formula, case, theory, carbon–carbon bond distance in the defect centre [Å], net integrated spin magnetization [Bohr magnetons]
4H-carborundum, "C_i, 4H polytype, charge +2, Cs symmetry", DFT-r2SCAN, 1.266, 0